Task: estimate the HSE06 with spin-orbit coupling where it matters, averaged at 300 K, over all directions result for MgZnAl2GeTe3 [P21] (carriers: holes).
Answer: ⟨m_h*⟩ (HSE06) 0.45 m_0

Task: estimate the NEVPT2 result for MgSiO3 [P-1, #2] (ion: Ni2+, site: Mg).
Answer: Ni(II) ³T2 crystal-field band energy 0.97 eV, E(³T_1(F)) of Ni²⁺ 1.64 eV and Ni²⁺ ³A_2 → ³T_1(P) transition energy 3.27 eV

Task: estimate the r²SCAN+rVV10 result for AgZn2AlTe4 [I-42m, #121].
Answer: compression modulus 51 GPa

Task: estimate the r²SCAN result for Ca3MgAl8 [P-4m2, #115].
Answer: average formation energy E_f for a vacancy set 1.18 eV

Task: estimate the r²SCAN+rVV10 result for K12(AsO5)(AsO4)3 [P1].
Answer: separation between the STH level and the top of the valence band 2.89 eV and E_ST(h⁺) 1.44 eV

Task: estimate the r²SCAN result for a Ce2ZrO6(31-1) slab [C2/c, #15].
Answer: surface energy per unit area 0.90 J/m²

Q: What does r²SCAN+rVV10 give for MgVS2 [R-3m, #166]?
A: The site magnetic moment (max.) is 2.37 Bohr magnetons, the spontaneous magnetization is 0.00 T and the lowest energy among non-FM spin configurations, referenced to FM is -117 meV per magnetic atom.

Q: What does HSE06+D3 give for Y2GaAlS6 [R3m]?
A: The atomic volume is 22.2 Å³ per atom.

Q: What does r²SCAN+rVV10 give for LiAl5Sb4Te2 [C2]?
A: The crystallographic density D_x is 4.19 g/cm^3 and the atomization energy per atom is 3.44 eV/atom.

Q: What does r²SCAN+D4 give for r-BN [R3m, #160]?
A: The net magnetization is 0.00 μ_B/atom.

Q: What does r²SCAN+rVV10 give for CsK3Sn2Cl8 [P1, #1]?
A: The net magnetization is 0.00 μ_B/atom.

Task: estimate the r²SCAN+U result for BaPbSnF6 [P4/nmm, #129].
Answer: atomic volume 17.4 Å³ per atom

Q: What does r²SCAN give for Ca8Sb5O2I [I422, #97]?
A: The net magnetization is 0.00 μ_B/atom.

Task: estimate the r²SCAN result for MoIn15Al16Sb32 [P-42m, #111].
Answer: compression modulus 50 GPa

Task: estimate the r²SCAN result for a CrN2(20-21) slab [P6_3/mmc, #194] (without spin polarization).
Answer: surface energy per unit area 2.93 J/m²

Q: What does r²SCAN, against HSE06's band edges give for an interstitial H atom (H_{i}) in CuHgBe2AlTe5 [C222, #21]?
A: The position of the defect's donor level below E_CBM is 1.47 eV, the E_A − E_V is 0.41 eV, the deepest defect level measured from the nearest band edge is 0.41 eV and the H⁺ interstitial formation energy at the valence band edge is 1.33 eV.

Task: estimate the r²SCAN result for the (111) surface of Hf2GeAs3 [P-4m2].
Answer: surface energy per unit area 1.06 J/m²

Task: estimate the r²SCAN result for the (311) surface of Mg2Cu3Be [P4332].
Answer: surface energy per unit area 1.52 J/m²

Task: estimate the r²SCAN+rVV10 result for SrLa2Cu2ZnTe3Se3 [Cm, #8].
Answer: net magnetization 0.00 μ_B/atom

Q: What does r²SCAN give for Sc5Os2O12 [C2/m, #12]?
A: The atomic volume is 11.3 Å³ per atom.

Q: What does r²SCAN+U give for Cs3InNb4W4O24 [P1, #1]?
A: The net magnetization is 0.00 μ_B/atom.

Q: What does r²SCAN give for TaRePtZn [F-43m]?
A: The crystallographic density D_x is 17.03 g/cm^3, the atomization energy per atom is 5.95 eV/atom and the N(E_F) is 0.162 per eV per atom.

Task: estimate the r²SCAN result for TaNiAs2 [Pnma, #62].
Answer: atomic volume 15.4 Å³ per atom

Q: What does r²SCAN+rVV10 give for a (100) slab of osbornite (TiN)?
A: The surface energy per unit area is 1.82 J/m².

Q: What does r²SCAN give for a Fe2CoSn3(010) slab [Cmmm, #65]?
A: The surface energy per unit area is 0.97 J/m².

Q: What does HSE06 (on a learned potential's structures, which DFT didn't relax again where its forces were small, with any size correction from that potential's own relaxations, and in HSE06's lattice) give for GaCr2RhO6 [C2/c, #15] (ion: Cu, by: interstitial, directions: 1) (remark: here with no correction for the supercell's size)?
A: The HSE06 migration barrier of interstitial Cu along the lowest-energy path is 2.06 eV.

Task: estimate the r²SCAN result for a Ba4Nb2O9(10-10) slab [P321, #150].
Answer: surface energy per unit area 0.97 J/m²

Q: What does G0W0 with spin-orbit coupling give for Mg9PtSi10P20 [I-4, #82]?
A: The computed band gap is 1.29 eV.

Task: estimate the r²SCAN result for CuHfTe2 [P3m1, #156].
Answer: crystallographic density D_x 8.17 g/cm^3, energy above the lowest-energy combination of other phases 299 meV atom⁻¹, atomization energy per atom 4.14 eV/atom and N(E_F) 0.58 per eV per atom

Q: What does r²SCAN+rVV10 give for CsNbWO5F2 [P1, #1]?
A: The net magnetization is 0.00 μ_B/atom.

Task: estimate the r²SCAN result for La2NpO6 [Fddd, #70].
Answer: crystallographic density D_x 7.82 g/cm^3, energy above the lowest-energy combination of other phases 44 meV atom⁻¹ and atomization energy per atom 6.74 eV/atom

Task: estimate the r²SCAN+rVV10 result for Nb2SiS6 [P-3m1, #164].
Answer: compression modulus 49 GPa